| Crystal | System | Functional | Remark | Result |
|---|---|---|---|---|
| clean Si(001)-(2×1) apart from the reaction site | reaction Si2H5* → SiH2* + SiH3* (decomposition of an adsorbed fragment; the group's SiH3 moves to a surface Si atom that is three or more bonds from its site, and its Si atom bonds to a surface Si atom that is two bonds from its site) at the two atoms of one dimer (Si-Si2H5 and Si-H), 2.36 nm² surface cell | HSE06-D3(BJ)//r2SCAN+rVV10 | r2SCAN+rVV10 missed its lab check on barriers; a state with two lone dangling bonds may have a lower, spin-polarized form; other bonds change too | activation barrier 1.54 eV; energy barrier of the reverse step 2.17 eV |
| α-cristobalite SiO2(101) with 4.9 F per nm² | etch step (*O)SiF3 + CF4(g) → *OCF3 + SiF4(g) (CF4 breaking the last Si-O back bond; once the site has reacted with 2 HF), 1.63 nm² cell | HSE06-D3(BJ)//r2SCAN+rVV10 with a CCSD(T) cluster correction | r2SCAN+rVV10 missed its lab check on barriers | reaction barrier measured from the adsorbed initial state 3.87 eV; saddle-point energy relative to the separated-reactant asymptote 3.77 eV; reverse barrier from the adsorbed products 3.96 eV; effective barrier (largest energy rise from an earlier to a later state along the pathway, including desorption) 3.87 eV |